DFT results

r2SCAN predicts that BaV2TeO8 [No. 12] has a calculated bandgap of 1.78 eV.